First-principles data

C10H40Mn2N10S6Sn2 [#2]
functional: r2SCAN+rVV10 shifted to the HSE06 gap
photon energy at which the direct absorption coefficient reaches 1 μm⁻¹: 3.22 eV
computed onset energy in excess of the band gap Eg: 0.02 eV
photon energy at which the direct absorption coefficient reaches 10 μm⁻¹: 4.89 eV
direct contribution to the absorption coefficient at 589 nm: 0.00 per μm
photovoltaic efficiency limit of a 0.5 μm film from direct optical transitions: 1.5 %

HgAl2Cl8 (mercury aluminum chloride) [#15]
functional: r2SCAN+rVV10 shifted to the HSE06 gap
photon energy at which the direct absorption coefficient reaches 1 μm⁻¹: 4.20 eV
computed onset energy in excess of the band gap Eg: 0.25 eV
photon energy at which the direct absorption coefficient reaches 10 μm⁻¹: 4.40 eV
direct contribution to the absorption coefficient at 589 nm: 0.00 per μm
photovoltaic efficiency limit of a 0.5 μm film from direct optical transitions: 0.0 %

KAgB2Br8 [#148]
functional: r2SCAN+rVV10 shifted to the HSE06 gap
photon energy at which the direct absorption coefficient reaches 1 μm⁻¹: 5.09 eV
computed onset energy in excess of the band gap Eg: 0.38 eV
photon energy at which the direct absorption coefficient reaches 10 μm⁻¹: 5.56 eV
direct contribution to the absorption coefficient at 589 nm: 0.00 per μm
photovoltaic efficiency limit of a 0.5 μm film from direct optical transitions: 0.0 %

MnFe2F8 (manganese iron fluoride) [#121]
functional: r2SCAN+U shifted to the HSE06 gap
photon energy at which the direct absorption coefficient reaches 1 μm⁻¹: 3.49 eV
computed onset energy in excess of the band gap Eg: 0.01 eV
photon energy at which the direct absorption coefficient reaches 10 μm⁻¹: 3.96 eV
direct contribution to the absorption coefficient at 589 nm: 0.00 per μm
photovoltaic efficiency limit of a 0.5 μm film from direct optical transitions: 0.7 %

In2AlCrO6 [R3]
functional: r2SCAN+U shifted to the HSE06 gap
photon energy at which the direct absorption coefficient reaches 1 μm⁻¹: 4.46 eV
computed onset energy in excess of the band gap Eg: 1.00 eV
photon energy at which the direct absorption coefficient reaches 10 μm⁻¹: 4.92 eV
direct contribution to the absorption coefficient at 589 nm: 0.00 per μm
photovoltaic efficiency limit of a 0.5 μm film from direct optical transitions: 0.0 %

CsRb3In2Br6 [C2/m]
functional: r2SCAN+rVV10 shifted to the HSE06 gap
photon energy at which the direct absorption coefficient reaches 1 μm⁻¹: 3.93 eV
computed onset energy in excess of the band gap Eg: 0.11 eV
photon energy at which the direct absorption coefficient reaches 10 μm⁻¹: 4.36 eV
direct contribution to the absorption coefficient at 589 nm: 0.00 per μm
photovoltaic efficiency limit of a 0.5 μm film from direct optical transitions: 0.1 %

(NH4)3Al2(PO4)3 [C2/c]
functional: r2SCAN shifted to the HSE06 gap
photon energy at which the direct absorption coefficient reaches 1 μm⁻¹: 7.84 eV
computed onset energy in excess of the band gap Eg: 1.00 eV
photon energy at which the direct absorption coefficient reaches 10 μm⁻¹: 8.81 eV
direct contribution to the absorption coefficient at 589 nm: 0.00 per μm
photovoltaic efficiency limit of a 0.5 μm film from direct optical transitions: 0.0 %

EuBe2(BO3)2 [#70]
functional: r2SCAN shifted to the HSE06 gap
photon energy at which the direct absorption coefficient reaches 1 μm⁻¹: 4.37 eV
computed onset energy in excess of the band gap Eg: 0.56 eV
photon energy at which the direct absorption coefficient reaches 10 μm⁻¹: 4.84 eV
direct contribution to the absorption coefficient at 589 nm: 0.00 per μm
photovoltaic efficiency limit of a 0.5 μm film from direct optical transitions: 0.0 %

C12H11NO3 [#2]
functional: r2SCAN+rVV10 shifted to the HSE06 gap
photon energy at which the direct absorption coefficient reaches 1 μm⁻¹: 3.66 eV
computed onset energy in excess of the band gap Eg: 0.00 eV
photon energy at which the direct absorption coefficient reaches 10 μm⁻¹: 3.68 eV
direct contribution to the absorption coefficient at 589 nm: 0.00 per μm
photovoltaic efficiency limit of a 0.5 μm film from direct optical transitions: 0.7 %

Li2Ba6Pb3(P4O13)2(P2O7)2 [#2]
functional: r2SCAN shifted to the HSE06 gap
photon energy at which the direct absorption coefficient reaches 1 μm⁻¹: 5.88 eV
computed onset energy in excess of the band gap Eg: 0.39 eV
photon energy at which the direct absorption coefficient reaches 10 μm⁻¹: 6.33 eV
direct contribution to the absorption coefficient at 589 nm: 0.00 per μm
photovoltaic efficiency limit of a 0.5 μm film from direct optical transitions: 0.0 %

K3AlTe3 (potassium aluminum telluride) [#14]
functional: r2SCAN+rVV10 shifted to the HSE06 gap
photon energy at which the direct absorption coefficient reaches 1 μm⁻¹: 3.33 eV
computed onset energy in excess of the band gap Eg: 0.36 eV
photon energy at which the direct absorption coefficient reaches 10 μm⁻¹: 3.72 eV
direct contribution to the absorption coefficient at 589 nm: 0.00 per μm
photovoltaic efficiency limit of a 0.5 μm film from direct optical transitions: 2.0 %

LaScNpO6 (lanthanum scandium neptunium oxide) [#163]
functional: r2SCAN shifted to the HSE06 gap
photon energy at which the direct absorption coefficient reaches 1 μm⁻¹: 3.96 eV
computed onset energy in excess of the band gap Eg: 0.10 eV
photon energy at which the direct absorption coefficient reaches 10 μm⁻¹: 4.91 eV
direct contribution to the absorption coefficient at 589 nm: 0.00 per μm
photovoltaic efficiency limit of a 0.5 μm film from direct optical transitions: 0.0 %

GdSbBr6 [#5]
functional: r2SCAN+rVV10 shifted to the HSE06 gap
photon energy at which the direct absorption coefficient reaches 1 μm⁻¹: 3.94 eV
computed onset energy in excess of the band gap Eg: 0.20 eV
photon energy at which the direct absorption coefficient reaches 10 μm⁻¹: 4.53 eV
direct contribution to the absorption coefficient at 589 nm: 0.00 per μm
photovoltaic efficiency limit of a 0.5 μm film from direct optical transitions: 0.1 %

Ag2VO2(PO4) [#12]
functional: r2SCAN shifted to the HSE06 gap
photon energy at which the direct absorption coefficient reaches 1 μm⁻¹: 3.45 eV
computed onset energy in excess of the band gap Eg: 0.19 eV
photon energy at which the direct absorption coefficient reaches 10 μm⁻¹: 3.74 eV
direct contribution to the absorption coefficient at 589 nm: 0.00 per μm
photovoltaic efficiency limit of a 0.5 μm film from direct optical transitions: 1.6 %

Na3Ag3ZnCl8 (sodium silver zinc chloride) [#166]
functional: r2SCAN shifted to the HSE06 gap
photon energy at which the direct absorption coefficient reaches 1 μm⁻¹: 5.15 eV
computed onset energy in excess of the band gap Eg: 0.91 eV
photon energy at which the direct absorption coefficient reaches 10 μm⁻¹: 6.09 eV
direct contribution to the absorption coefficient at 589 nm: 0.00 per μm
photovoltaic efficiency limit of a 0.5 μm film from direct optical transitions: 0.0 %

KInBr4 [Pnna]
functional: r2SCAN+rVV10 shifted to the HSE06 gap
photon energy at which the direct absorption coefficient reaches 1 μm⁻¹: 4.14 eV
computed onset energy in excess of the band gap Eg: 0.05 eV
photon energy at which the direct absorption coefficient reaches 10 μm⁻¹: 4.69 eV
direct contribution to the absorption coefficient at 589 nm: 0.00 per μm
photovoltaic efficiency limit of a 0.5 μm film from direct optical transitions: 0.0 %